Calculated properties

With HSE06, we obtain for CaMgIn4O8 (Pm) (remark: doubtful: it includes the strain energy of another functional's geometry) an alloy formation enthalpy from the P21/m parent compounds CaIn2O4 and MgIn2O4 of 47.24 meV per atom.